Cu2ZnSiTe2Se2 (#42)
functional: derived from HSE06, and from the study of doping limits (r2SCAN+rVV10, against HSE06's band edges)
span between the two doping limits: 0.48 eV